Q: What does r2SCAN ΔSCF on r2SCAN+rVV10 geometries give for a surface Co atom (bonded to 7 Si, and to S of the adsorbate; 0.3 Å below the adsorbate-free surface's top heavy atom) beside intact adsorbed H2S on clean CoSi2(111) with the surface stacking sequence Si/Co/Si (adsorbed at a surface density of 0.91 × 10¹⁴ per cm²) (remark: its lab check passed, but had no case like this; its calibration, in a metal, may not carry over; at best metastable, as a reacted form is lower)?
A: The core-level Co 2p3/2 binding energy (from the Fermi level, calibrated to one measured line) is 778.39 eV.

Q: What does PBEsol ΔSCF on r2SCAN+rVV10 geometries give for a surface Co atom (bonded to 2 H and 9 Co; 0.1 Å above the adsorbate-free surface's top heavy atom; one of 2 alike) beside reacted H2 (split into 2 × H (on Co)) on adsorbate-free Co (0001) facet (adsorbed at a surface density of 1.19 × 10¹⁴ per cm²) (remark: its calibration, in a metal, may not carry over; other products may be lower; about the mean of a spin-split line)?
A: The core-level Co 2p3/2 binding energy (from the Fermi level, calibrated to one measured line) is 778.17 eV.